Calculated properties

| formula | space group | case | method | remark | result | expt. |
|---|---|---|---|---|---|---|
| Ge₂Si₅ | C2/m | - | HSE06 | - | calculated lowest direct band-gap energy E_dir 1.197 eV | - |
| ordered Sn₀.₅Ge₀.₁₈₇₅Si₀.₃₁₂₅ | Pm | - | r2SCAN | - | density of states within about 0.4 eV of the Fermi energy 0.091 states/eV per atom | - |
| BiSb₃Si₆S₁₈ | P3 | - | PBEsol | - | calculated energy gap 1.83 eV | - |
| NiAgCu₃ | R3m | - | PBEsol | - | density of states within about 0.2 eV of the Fermi energy 0.504 states/eV per atom; spin polarization near E_F -11.03 %; G_Hill 57.52 GPa; E_VRH 154.5 GPa; C11 267.1 GPa; C12 127.6 GPa | - |
| TaWCo4 | P-3m1 | (10-10) surface, 12.1 Å film | AM05 | - | work function Φ 4.00 eV | - |
| Ti₂RuSi₂ | P4/mbm | - | vdW-DF-cx | - | density of states within about 0.4 eV of the Fermi energy 0.675 states/eV per atom | - |
| CuFeSb | R3m | - | PBEsol | - | a 4.060 Å; unit cell dimension c 19.86 Å | - |
| MnFe₃ | P6₃/mmc | Cr_Fe, 1 out of 18 | PET-OMat-S (machine-learned potential) | - | substitutional energy 0.29 eV | - |
| Ruddlesden-Popper Sr₂TiO₄ | - | (100) slab, film thickness 9.7 Å | HSE06 | - | average nearest-neighbor distance ⟨d_NN⟩ 2.085 Å; slab thickness d between the centres of the outermost atoms 7.891 Å; shortest nearest-neighbor distance 1.842 Å | - |
| Y₆SiAs₂Se₃ | C2/m | neutral V_As, 36-atom supercell, referenced to the pure elements | r²SCAN+SOC | doubtful: it includes the strain energy of another functional's geometry | ΔE_f 4.35 eV | - |
| Ag₂SnSSe₂ | Cm | Cd_Ag, 1 out of 12 | HSE06 | doubtful: it includes the strain energy of another functional's geometry | substitutional energy 0.02 eV | - |
| Bi₃SbS₈ | Cm | - | HSE06+D3 | - | calculated energy gap 1.77 eV | - |
| InGa₄P₄Sb | Cm | - | r2SCAN | - | cell volume per atom 22.8 Å3/atom | - |
| ZrNi₅Al₄ | P4/mmm | (110) slab, film thickness 4.1 Å | HISS | - | work function Φ 4.42 eV | - |
| Y2O2BrI | P4mm | sheet, 2 layers | HSE12 | - | calculated energy gap 4.80 eV | - |
| Pd₅AuAs | P4/mmm | neutral V_As, 28-atom host supercell | HSE06 | - | density of states within about 0.4 eV of the Fermi energy 0.397 states/eV per atom | - |
| Pt₃S₃TeSe₂ | Cm | - | rVV10 | - | density of states within about 0.4 eV of the Fermi energy 0.238 states/eV per atom; G_Hill 29.40 GPa; E_VRH 73.44 GPa; largest normal-mode wavenumber at the simulation cell's Brillouin-zone center 320.1 cm-1; PtSSe–PtSTe mixing energy (Cm endmembers as reference) -2.206 meV/atom; VRH Poisson's ratio 0.249 | - |
| CsAlC₂O₆ | R3̄ | neutral Alᵢ, 40-atom supercell, referenced to the pure elements | LDA | doubtful: it includes the strain energy of another functional's geometry | ΔE_f 2.86 eV | - |
| TlCuS | P4/nmm | ultrathin sheet, 2-layer slab | r²SCAN+rVV10 | - | electron affinity χ 2.60 eV | - |
| Ca2AsH | P4/nmm | (100) surface, 4.4 Å film | PBEsol | - | electron affinity χ 1.72 eV | - |
| Au₃Ag₈ | C2/m | - | SevenNet-l3i5 (machine-learned potential) | - | heat of formation -0.04 eV/atom | - |
| TaNbInC | P-6m2 | (11-20) surface, 7.9 Å film | SG4 | doubtful: it includes the strain energy of another functional's geometry | surface energy 2.63 J/m2 | - |
| SnBr₂ | P3̄m1 | ultrathin sheet, 4-layer slab | MS-PBEl | - | calculated lowest direct band-gap energy E_dir 2.395 eV | bulk SnBr2 (Pnma): band gap = 3.4 eV |
| Cs₂AgRhF₆ | Fm3̄m | - | SevenNet-l3i5 (machine-learned potential) | - | lowest optical-branch frequency at the BZ center (negative for an imaginary mode) 64.00 cm-1 | - |
| antifluorite Mg₂C | - | - | PET-MAD-S 1.6 (machine-learned potential) | - | G_Hill 73.94 GPa; E_VRH 174.7 GPa; C11 272.7 GPa; C12 0.57 GPa; C44 47.92 GPa; VRH Poisson's ratio 0.181 | - |
| Ba₃Cu₄P₄ | P3̄m1 | - | HSE12s | - | density of states within about 0.4 eV of the Fermi energy 0.350 states/eV per atom | - |
| InCrS3 | - | neutral S vacancy (next to 1 Cr and 2 In) in a sheet, 20-atom cell | HSE06 | - | calculated maximum gap around the Fermi energy 1.296 eV; calculated HOMO-LUMO gap 1.296 eV; net spin magnetization integrated over the cell 12 μB; max. atomic spin moment m_s 3.027 μB | - |
| Cs₂TlCl₅ | I4mm | (100) slab, film thickness 19.3 Å | PBEsol | - | VBM depth below vacuum 7.21 eV | - |
| Ta₃Pt | Pm3̄n | Al_Pt, 1 out of 8 | PBEsol | - | substitutional energy 0.67 eV | - |
| Y₄N₃ | I4/mmm | (100) slab, film thickness 7.3 Å | HSEsol | doubtful: it includes the strain energy of another functional's geometry | surface energy 1.14 J/m2 | - |
| Ca₂LaPt₂ | I4/mmm | - | vdW-DF-C09 | - | density of states within about 0.4 eV of the Fermi energy 0.638 states/eV per atom | - |
| TiAl3-type VPd₃ | - | W_V, 1 out of 8 | HSE06 | - | density of states within about 0.4 eV of the Fermi energy 0.422 states/eV per atom; spin polarization near E_F 6.49 %; max. atomic spin moment m_s 2.144 μB | - |